Calculated properties

Crystal, Space group, Case, Theory, Remark, ΔE relative to the P6̄m2 ordered structure (12% unlike pairs) [meV per atom]
CrMoP2, P-6m2, P-6m2 order with 6% unlike pairs, r²SCAN+rVV10, doubtful: it includes the strain energy of another functional's geometry, 2.944